Simulation summary

Be₂YN₂Br (P-6m2), neutral vacant N site (Va_N), supercell size: 24 atoms by DFT-PBEsol (remark: doubtful) => DOS within ~0.4 eV of EF 0.268 states/eV per atom
C (Fmmm), 2D sheet, 2 monolayers by vdW-DF2 => energy of cleavage 0.42 J/m^2